(100) Sn2Pb3SSe4 surface (I4/mmm), thickness t = 6.4 Å; HSEsol (remark: doubtful: it includes the strain energy of another functional's geometry); specific surface energy 0.57 J m⁻²